DFT results

crystal & system & theory & remark & O 1s XPS binding energy referred to the vacuum level of the surface before adsorption and calibrated to a single measured peak [eV] & O 1s binding energy shift relative to the substrate peak [eV] \\
\hline
OH-terminated α-cristobalite SiO$_2$(101) bearing 4.9 single Si–OH groups per square nanometer & O atom (in a molecule with no bond to the surface; bonded to H and O; accepting an H bond from O, donating an H bond to O) of intact adsorbed H2O2, surface coverage 0.61 nm⁻² & HSE06 ΔSCF on r²SCAN+rVV10 geometries & its lab check passed, but had no case like this; less sure, as electrons probably drifted into a level that the hole pulls down & 540.41 & 2.46 \\
amorphous Al$_2$O$_3$ with 7.2 OH groups/nm² & surface O atom (bonded to H and 2 Al; donating an H bond to O; 2.6 Å below the adsorbate-free surface's top heavy atom) beside intact adsorbed ZrCl4, surface coverage 0.90 nm⁻² & HSE06 ΔSCF on r²SCAN+rVV10 geometries & its lab check passed, but had no case like this; one small patch, and a learned potential made the glass; the surface is metastable, as it has a lower form; a bond of the surface opens & 537.87 & 1.88 \\
amorphous HfO2 with 6.7 OH per nm² & O atom (bonded to C and Si; O-C 1.41 Å, O-Si 1.68 Å) of intact adsorbed Si(OEt)4, coverage 0.84 per nm² & PBEsol ΔSCF on r²SCAN+rVV10 geometries & its lab check passed, but had no case like this; one small patch, and a learned potential made the glass; a bond of the surface opens & 536.52 & 2.01 \\